Computed values

orthorhombic NbVO$_4$ (Cmm2) | DFT (r2SCAN) | net spin moment: 0.33 μB per atom
UAs (Fm-3m) | MVS | net spin moment: 1.35 μB per atom
orthorhombic plutonium(III) bromide (PuBr$_3$) (Cmcm) | rVV10+SOC | net spin moment: 1.18 μB per atom
europium orthochromite (CrEuO$_3$), (100) slab, 8.1 Å thick film | DFT (PBEsol) (remark: not the ground state) | net spin moment: 1.80 μB per atom
hexagonal Fe$_6$ScGe$_6$(10$\bar{1}$1) surface (P6/mmm), 11.3 Å thick film | DFT (r2SCAN) (remark: not the ground state) | net spin moment: 1.14 μB per atom
MnNiSe2 (P-3m1), (10-10) surface, 9.4 Å film | DFT (r2SCAN) | net spin moment: 1.60 μB per atom
Mn$_3$Sb, (111) slab, approx. thickness 9 Å, Rh instead of the outermost Mn | hybrid DFT (HSE06) | net spin moment: 1.39 μB per atom
FeNi2 (P-62m), (10-10) surface, 11.7 Å film | DFT (PBEsol) | net spin moment: 1.33 μB per atom
MnPt2O6 (P-31m) | hybrid DFT (HSE06) | net spin moment: 0.33 μB per atom
Ta2MnRu (P4/mmm), (110) surface, 8.7 Å film | DFT (PBEsol) | net spin moment: 0.00 μB per atom
FePt2Ga (I4/mmm), (100) surface, 5.8 Å film | DFT (r2SCAN) (remark: doubtful: the run may have ended in a false, metastable or unconverged electronic or spin state) | net spin moment: 0.85 μB per atom
tetragonal CuNiCo (P4/nmm) | rev-vdW-DF2 | net spin moment: 0.67 μB per atom
Hf1 Mo1 Se8 Sn2 (C2/m, No. 12) | optB88-vdW | net spin moment: 0.11 μB per atom
orthorhombic cupric molybdate (CuMoO$_4$) (Cmcm), (110) slab, 9.6 Å thick film | DFT (r2SCAN) | net spin moment: 0.17 μB per atom
tetragonal Cu$_2$NiCo$_2$(110) surface (I4mm), 5.2 Å thick film | DFT (r2SCAN) | net spin moment: 0.89 μB per atom
Ni$_2$PdPt, (11$\bar{2}$0) slab, approx. thickness 8 Å, Zn instead of the outermost Pd | DFT (PBEsol) | net spin moment: 0.46 μB per atom
trigonal Mn$_2$GeI$_6$ (P$\bar{3}$1m), ultrathin sheet, 2-layer slab | LDA (VWN) (remark: not the ground state) | net spin moment: 1.11 μB per atom
trigonal CoFe$_4$(10$\bar{1}$1) surface (P$\bar{3}$m1), 8.4 Å thick film | DFT (PBEsol) (remark: doubtful) | net spin moment: 0.83 μB per atom
MnCu2Al Heusler alloy (Fm-3m) | hybrid DFT (HSE06) | net spin moment: 0.99 μB per atom; vs measured: saturation moment per atom 1.03 μB (L21, spontaneous magnetisation at 4.2 or 5 K)
cubic RhIrMnHf(110) surface (F$\bar{4}$3m), 6.6 Å thick film | DFT (PBEsol) | net spin moment: 1.07 μB per atom
hexagonal MnYC$_2$ (P6$_3$/mmc) | hybrid DFT (HSE06) | net spin moment: 0.77 μB per atom
hexagonal PbRhCe(10$\bar{1}$0) surface (P$\bar{6}$2m), 6.5 Å thick film | DFT (PBEsol) | net spin moment: 0.16 μB per atom
monoclinic InAl$_7$Pd$_2$Ce (Cm) | HSE12s | net spin moment: 0.09 μB per atom
tetragonal BiU$_2$N$_2$ (I4/mmm) | DFT (r2SCAN) | net spin moment: 0.64 μB per atom
Fe4PdPtB4 (P4/m) | WC | net spin moment: 0.82 μB per atom
Pt$_2$FeTi, (100) slab, approximately 8 Å in thickness, {110}-oriented in the parent tetragonal frame, manganese in place of the outermost iron | DFT (LDA) (remark: doubtful) | net spin moment: 0.71 μB per atom
ZrNbMn4 (P-3m1), (10-10) surface, 8.3 Å film | DFT (PBEsol) (remark: doubtful) | net spin moment: 0.24 μB per atom
trigonal ReLi$_2$I$_6$ (P$\bar{3}$1m) | DFT (r2SCAN) (remark: not the ground state) | net spin moment: 0.33 μB per atom
tetragonal In$_5$TiSc$_4$(110) surface (P4/mmm), 4.4 Å thick film | HISS | net spin moment: 0.13 μB per atom
CrB-type manganese monoboride(001) surface, 4.4 Å thick film | HSEsol | net spin moment: 1.42 μB per atom
tetragonal Pd$_2$Pt$_3$Fe$_5$(110) surface (P4/mmm), 7.6 Å thick film | DFT (r2SCAN) | net spin moment: 1.80 μB per atom
CuTa2O6 (P-1), (100) surface, 7.3 Å film | DFT (r2SCAN) (remark: not the ground state) | net spin moment: 0.11 μB per atom